When Ge$_3$SSe$_5$ [P31m] is calculated with r²SCAN+rVV10, the volume per atom is 22.5 Å³ per atom.
We ran PBEsol on an In$_{\mathrm{Zn}}$ center in Ti$_2$PdZn [F$\bar{4}$3m] (1-in-8 replacement) and found that its N(E) within ~0.4 eV of E$_F$ is 0.839 states/eV per atom, its spin polarisation in the vicinity of the Fermi level is 70.58 %, its total spin magnetic moment of the cell is 17.04 Bohr magnetons and its maximum local spin moment is 1.121 Bohr magnetons.
We ran HSE06 on the (10$\bar{1}$0) surface plane of ZrNiAuAl [P$\bar{3}$m1] (film 14.7 angstroms in thickness) (remark: doubtful: it includes the strain energy of another functional's geometry) and found that its E$_{surf}$ is 2.16 J/m^2.
We ran PBEsol on Au substituting for Nb in C15 NbCr2 [Fd-3m] (1 in 8) and found that its N(E) within ~0.4 eV of E$_F$ is 1.008 states/eV per atom.